DFT results

When MnNiSi2 (space group P21) (double counting: fixed, bands: r2scan, kelvin: 600) is calculated with r2SCAN+DMFT at 600 K with a fixed double counting, paramagnetic, the Eg (DMFT, paramagnetic) is 0.0 eV, the max. long-lived local moment mz (DMFT, PM phase) is 0.60 Bohr magnetons and the largest single-axis instantaneous local moment from dynamical mean-field theory is 1.89 Bohr magnetons.

We ran PBEsol+DMFT at 600 K with a fixed double counting, paramagnetic on KTiTe₂ (space group No. 8) (double counting: fixed, bands: pbesol, kelvin: 600) and found that its Eg (DMFT, paramagnetic) is 0.0 eV, its m*/m_band (DMFT) is 1.86, its DMFT-calculated electronic heat capacity coefficient per f.u. is 30.3 mJ/(mol K²), its max. long-lived local moment mz (DMFT, PM phase) is 0.75 Bohr magnetons and its largest single-axis instantaneous local moment from dynamical mean-field theory is 1.68 Bohr magnetons.

We ran PBEsol+DMFT at 600 K with J = 0.63 eV and a fixed double counting, paramagnetic on Sc₂VCr₂Ge₄ (space group No. 62) (j: 0.63, double counting: fixed, bands: pbesol, kelvin: 600) and found that its Eg (DMFT, paramagnetic) is 0.0 eV, its m*/m_band (DMFT) is 1.64, its DMFT-calculated electronic heat capacity coefficient per f.u. is 22.8 mJ/(mol K²), its max. long-lived local moment mz (DMFT, PM phase) is 0.87 Bohr magnetons and its largest single-axis instantaneous local moment from dynamical mean-field theory is 2.27 Bohr magnetons.

We ran r2SCAN+DMFT at 600 K with a fixed double counting, paramagnetic on NbSe₅ (space group No. 63) and found that its Eg (DMFT, paramagnetic) is 0.0 eV, its m*/m_band (DMFT) is 1.06, its DMFT-calculated electronic heat capacity coefficient per f.u. is 4.0 mJ/(mol K²), its largest single-axis instantaneous local moment from dynamical mean-field theory is 1.66 Bohr magnetons and its max. long-lived local moment mz (DMFT, PM phase) is 0.08 Bohr magnetons.